Computed values

At the GGA-PBEsol level, Na$_2$P$_2$Th (P$\bar{3}$m1) (+1.5% uniaxial strain along [0001]) shows a volume per atom of 24 Å³/atom.